Computed values

| Crystal | Case | Functional | Remark | Isotropic ¹³⁷Ba hyperfine coupling a [MHz] | Anisotropic ¹³⁷Ba hyperfine parameter b (A∥ = a + 2b) [MHz] |
|---|---|---|---|---|---|
| m-hafnium dioxide | Ta on the Hf site paired with Ba on the Hf site, charge 0, spin 1/2, about C1 symmetry, nucleus: Ba with 8 O at 2.41 to 3.28 Å, part of the defect, 4.42 Å from the atom with the most spin | HSE06 | this charge is never the stable one; the isotropic part lacks core polarization | 85.9 | 27.8 |